First-principles data

With r2SCAN meta-GGA, we obtain for one O atom captured by the Si monovacancy in RuSi [Pm-3m] (remark: not checked against measurements) a common logarithm of the vacancy content per matrix atom that puts half of the O in O–vacancy complexes at 100 °C of -14.5, a common logarithm of the vacancy content per matrix atom that puts half of the O in O–vacancy complexes at 400 °C of -8.0 and a common logarithm of the vacancy content per matrix atom that puts half of the O in O–vacancy complexes at 800 °C of -5.0.
Calculations on one O atom captured by the Ni monovacancy in Ni2Si [Pnma] (lowest in energy of the symmetry-distinct Ni sites) with r2SCAN meta-GGA (remark: not checked against measurements; includes the vacancy's move to another kind of site) yield a common logarithm of the vacancy content per matrix atom that puts half of the O in O–vacancy complexes at 100 °C of -15.8, a common logarithm of the vacancy content per matrix atom that puts half of the O in O–vacancy complexes at 400 °C of -9.1 and a common logarithm of the vacancy content per matrix atom that puts half of the O in O–vacancy complexes at 800 °C of -6.0.
Calculations on one O atom captured by the Al monovacancy in Al3Ru2 [I4/mmm] (lowest in energy of the symmetry-distinct Al sites) with r2SCAN meta-GGA (remark: not checked against measurements) yield a common logarithm of the vacancy content per matrix atom that puts half of the O in O–vacancy complexes at 100 °C of -16.9, a common logarithm of the vacancy content per matrix atom that puts half of the O in O–vacancy complexes at 400 °C of -9.6 and a common logarithm of the vacancy content per matrix atom that puts half of the O in O–vacancy complexes at 800 °C of -6.2.
With r²SCAN+rVV10 on rescaled r²SCAN geometries, we obtain for O bound to a monovacancy in Ru [P63/mmc] (remark: not checked against measurements) a common logarithm of the vacancy content per matrix atom that puts half of the O in O–vacancy complexes at 100 °C of -36.6, a common logarithm of the vacancy content per matrix atom that puts half of the O in O–vacancy complexes at 400 °C of -20.5 and a common logarithm of the vacancy content per matrix atom that puts half of the O in O–vacancy complexes at 800 °C of -13.0.
Calculations on one O atom captured by the B monovacancy in B2Ti [P6/mmm] with r2SCAN meta-GGA (remark: not checked against measurements) yield a common logarithm of the vacancy content per matrix atom that puts half of the O in O–vacancy complexes at 100 °C of -44.6, a common logarithm of the vacancy content per matrix atom that puts half of the O in O–vacancy complexes at 400 °C of -25.1 and a common logarithm of the vacancy content per matrix atom that puts half of the O in O–vacancy complexes at 800 °C of -16.0.
Calculations on O bound to a monovacancy in Rh [Fm-3m] with PBEsol on rescaled r²SCAN geometries (remark: not checked against measurements) yield a common logarithm of the vacancy content per matrix atom that puts half of the O in O–vacancy complexes at 100 °C of -25.8, a common logarithm of the vacancy content per matrix atom that puts half of the O in O–vacancy complexes at 400 °C of -14.7 and a common logarithm of the vacancy content per matrix atom that puts half of the O in O–vacancy complexes at 800 °C of -9.6.
Calculations on O trapped at a vacancy of Si in IrSi [Pnma] with r²SCAN+rVV10 on rescaled r²SCAN geometries (remark: not checked against measurements) yield a common logarithm of the vacancy content per matrix atom that puts half of the O in O–vacancy complexes at 100 °C of -17.5, a common logarithm of the vacancy content per matrix atom that puts half of the O in O–vacancy complexes at 400 °C of -9.7 and a common logarithm of the vacancy content per matrix atom that puts half of the O in O–vacancy complexes at 800 °C of -6.2.
With r2SCAN meta-GGA, we obtain for O bound to a monovacancy in Ag [Fm-3m] (remark: not checked against measurements) a common logarithm of the vacancy content per matrix atom that puts half of the O in O–vacancy complexes at 100 °C of -6.9, a common logarithm of the vacancy content per matrix atom that puts half of the O in O–vacancy complexes at 400 °C of -4.4 and a common logarithm of the vacancy content per matrix atom that puts half of the O in O–vacancy complexes at 800 °C of -3.3.
Calculations on one O atom captured by the Ti monovacancy in Si2Ti [Fddd] with RPBE on rescaled r²SCAN geometries (remark: not checked against measurements) yield a common logarithm of the vacancy content per matrix atom that puts half of the O in O–vacancy complexes at 100 °C of -21.4, a common logarithm of the vacancy content per matrix atom that puts half of the O in O–vacancy complexes at 400 °C of -12.1 and a common logarithm of the vacancy content per matrix atom that puts half of the O in O–vacancy complexes at 800 °C of -7.7.
With PBEsol on rescaled r²SCAN geometries, we obtain for one O atom captured by the Ir monovacancy in AlIr [Pm-3m] (remark: not checked against measurements; the real crystal is probably full of vacancies, unlike this ideal one) a common logarithm of the vacancy content per matrix atom that puts half of the O in O–vacancy complexes at 100 °C of -36.7, a common logarithm of the vacancy content per matrix atom that puts half of the O in O–vacancy complexes at 400 °C of -20.5 and a common logarithm of the vacancy content per matrix atom that puts half of the O in O–vacancy complexes at 800 °C of -13.1.
Calculations on O trapped at a vacancy in Os [P63/mmc] with r²SCAN+rVV10 on rescaled r²SCAN geometries (remark: not checked against measurements) yield a common logarithm of the vacancy content per matrix atom that puts half of the O in O–vacancy complexes at 100 °C of -49.7, a common logarithm of the vacancy content per matrix atom that puts half of the O in O–vacancy complexes at 400 °C of -27.7 and a common logarithm of the vacancy content per matrix atom that puts half of the O in O–vacancy complexes at 800 °C of -17.5.
Calculations on one O atom captured by the Al monovacancy in AlRu [Pm-3m] with r²SCAN+rVV10 on rescaled r²SCAN geometries (remark: not checked against measurements; the lone vacancy reconstructs, with one Ru atom moved from its own site to a site of Al) yield a common logarithm of the vacancy content per matrix atom that puts half of the O in O–vacancy complexes at 100 °C of -12.1, a common logarithm of the vacancy content per matrix atom that puts half of the O in O–vacancy complexes at 400 °C of -7.0 and a common logarithm of the vacancy content per matrix atom that puts half of the O in O–vacancy complexes at 800 °C of -4.6.
Calculations on one O atom captured by the Ti monovacancy in NTi [Fm-3m] with RPBE on rescaled r²SCAN geometries (remark: not checked against measurements) yield a common logarithm of the vacancy content per matrix atom that puts half of the O in O–vacancy complexes at 100 °C of -11.4, a common logarithm of the vacancy content per matrix atom that puts half of the O in O–vacancy complexes at 400 °C of -6.8 and a common logarithm of the vacancy content per matrix atom that puts half of the O in O–vacancy complexes at 800 °C of -4.7.
Calculations on O trapped at a vacancy of Al in ScAl [Pm-3m] with RPBE on rescaled r²SCAN geometries (remark: not checked against measurements) yield a common logarithm of the vacancy content per matrix atom that puts half of the O in O–vacancy complexes at 100 °C of -9.0, a common logarithm of the vacancy content per matrix atom that puts half of the O in O–vacancy complexes at 400 °C of -5.2 and a common logarithm of the vacancy content per matrix atom that puts half of the O in O–vacancy complexes at 800 °C of -3.5.
Calculations on O trapped at a vacancy of Al in Ti2AlC [P63/mmc] with PBEsol on rescaled r²SCAN geometries (remark: not checked against measurements) yield a common logarithm of the vacancy content per matrix atom that puts half of the O in O–vacancy complexes at 100 °C of -7.6, a common logarithm of the vacancy content per matrix atom that puts half of the O in O–vacancy complexes at 400 °C of -4.6 and a common logarithm of the vacancy content per matrix atom that puts half of the O in O–vacancy complexes at 800 °C of -3.2.
With r²SCAN+rVV10 on rescaled r²SCAN geometries, we obtain for one O atom captured by the Ta monovacancy in NTa [P-6m2] (remark: not checked against measurements) a common logarithm of the vacancy content per matrix atom that puts half of the O in O–vacancy complexes at 100 °C of -16.4, a common logarithm of the vacancy content per matrix atom that puts half of the O in O–vacancy complexes at 400 °C of -9.5 and a common logarithm of the vacancy content per matrix atom that puts half of the O in O–vacancy complexes at 800 °C of -6.3.